reduced-density amorphous InGaZnO₄ (ρ = 5.53 g cm⁻³), O atom (bonded to 2 Ga and 1 Zn; to 1 In, 2 Ga and 1 Zn without the defect; 2.96 Å from the defect) at interstitial H (charge -1; as a hydroxyl; nearest metals Zn at 2.4 Å, Zn at 2.5 Å, Zn at 2.6 Å, In at 3.3 Å and Ga at 3.4 Å) by LAK on r2SCAN geometries (remark: such values missed their lab check; a learned potential made the glass; it may ionize in a larger cell; metals trap two of the electrons, and in HSE06 such forms are almost never as stable as charge +1; includes a lasting rearrangement of the glass) → oxygen-17 quadrupolar coupling C_Q 5.36 MHz